Simulation summary

CaSr2Se3 [P-3m1, trigonal] | PBEsol | θD from the mean sound velocity 284.6 K
SnGe2SiSe8 [P-4, tetragonal] | PBEsol | θD from the mean sound velocity 167.2 K
Ge2SnS4 [C2/m, monoclinic] | PET-OMAD-S (machine-learned potential) | θD from the mean sound velocity 286.6 K
defect chalcopyrite Al2HgTe4 | PBEsol | θD from the mean sound velocity 182.2 K
SnPd2Au [P3m1, trigonal] | PBEsol | θD from the mean sound velocity 144.0 K
WPb2O5 [C2/c, monoclinic] | PBEsol | θD from the mean sound velocity 260.1 K
AlIn2ScN4 [Cmmm, orthorhombic] | PBEsol | θD from the mean sound velocity 624.4 K
AlNbO4 [I-4m2] | PBEsol | θD from the mean sound velocity 576.4 K
CuAuCsTe2 [Cmme, orthorhombic] | HSE06 (remark: doubtful: it relaxed to a cell whose proportions differ from the given one's by over 8%) | θD from the mean sound velocity 106.8 K
GaZn3ScO6 [R3m, rhombohedral] | PBEsol | θD from the mean sound velocity 475.1 K
Sn4CdTe5 [I4/m] | PBEsol | θD from the mean sound velocity 202.8 K
Ru2O5 [C2/m, monoclinic] | PBEsol | θD from the mean sound velocity 452.4 K
Zn3CdSeS3 [Amm2, orthorhombic] | Stillinger-Weber (force field) | θD from the mean sound velocity 335.0 K
Al3Zn [P-6m2, hexagonal] | HISS | θD from the mean sound velocity 301.5 K
Sb4O7 [P-1, triclinic] | HSE06 | θD from the mean sound velocity 332.6 K
Mg2YN [R-3m] | HSE06 | θD from the mean sound velocity 334.4 K
Ti6Mo2CuNi3 [I4mm] | EAM (force field) | θD from the mean sound velocity 390.7 K
Co4As4SeS3 [R3, rhombohedral] | PBEsol | θD from the mean sound velocity 553.9 K
HfSi3C4 [Amm2, orthorhombic] | GFN1-xTB (tight binding) | θD from the mean sound velocity 547.8 K
YCuSnSe3 [Ama2] | SevenNet-l3i5 (machine-learned potential) | θD from the mean sound velocity 187.1 K
Ga3BP4 [Pmm2, orthorhombic] | PET-MAD-S 1.6 (machine-learned potential) | θD from the mean sound velocity 510.6 K
Mg2HgZnSe4 [R3m] | PBEsol | θD from the mean sound velocity 202.6 K
Cd4HgTe5 [I-4] | PBEsol | θD from the mean sound velocity 155.1 K
AlIn2Hf [I-4m2, tetragonal] | HSE06 | θD from the mean sound velocity 315.8 K
ZrFe3Co2 [Imm2] | MACE-MPA-0 (machine-learned potential) | θD from the mean sound velocity 412.6 K
NbTa2B4 [Immm, orthorhombic] | PBEsol | θD from the mean sound velocity 669.8 K
W3V2C5 [Amm2, orthorhombic] | PBEsol | θD from the mean sound velocity 663.1 K
LuNaP2O6 [R3, rhombohedral] | PBEsol | θD from the mean sound velocity 258.9 K
GaCrCu2O4 [C2/m, monoclinic] | r2SCAN | θD from the mean sound velocity 492.4 K
GaLuK2O4 [P2/m, monoclinic] | PBEsol | θD from the mean sound velocity 424.3 K
B4N2PAs [Pmm2, orthorhombic] | PET-MAD-S 1.6 (machine-learned potential) | θD from the mean sound velocity 1002 K
Nb3Ge5As [C2] | PBEsol | θD from the mean sound velocity 484.6 K